Within r2SCAN, antiperovskite Ce3AlN is found to have a density of states at the Fermi level of 1.15 per eV per atom.
Within r2SCAN, YCo9Al2 [P4/mbm] is found to have a density of states at the Fermi level of 0.96 per eV per atom.
Nb14WMn [P4/mmm] was studied in r2SCAN, where its density of states at the Fermi level equals 1.04 per eV per atom.
ScRhGa4 [Cmcm] was studied in r2SCAN, where its density of states at the Fermi level equals 0.29 per eV per atom.
Within r2SCAN, Ca3Pt2As3 [Cmcm] is found to have a density of states at the Fermi level of 0.24 per eV per atom.
TiNb5 [C2/m] was studied in r2SCAN, where its density of states at the Fermi level equals 1.56 per eV per atom.
Ru3Ir [Pmmn] was studied in r2SCAN, where its density of states at the Fermi level equals 0.76 per eV per atom.
Within r2SCAN, Ti5Sn [Cmmm] is found to have a density of states at the Fermi level of 0.60 per eV per atom.
TiTa6Sn [Amm2] was studied in r2SCAN, where its density of states at the Fermi level equals 1.00 per eV per atom.
Within r2SCAN, TiPd3 [P6_3/mmc] is found to have a density of states at the Fermi level of 0.46 per eV per atom.
post-spinel NaRu2O4 was studied in r2SCAN, where its density of states at the Fermi level equals 0.28 per eV per atom.
Within r2SCAN, Ni2S [C2/c] is found to have a density of states at the Fermi level of 0.63 per eV per atom.
TaPt4Be3 [P4/mmm] was studied in r2SCAN, where its density of states at the Fermi level equals 0.28 per eV per atom.
Mg5Ag2 [C2/c] was studied in r2SCAN, where its density of states at the Fermi level equals 0.30 per eV per atom.
Ca6PdIn5 [Immm] was studied in r2SCAN, where its density of states at the Fermi level equals 0.52 per eV per atom.
Within r2SCAN, LaPdAuSn [P6_3mc] is found to have a density of states at the Fermi level of 0.80 per eV per atom.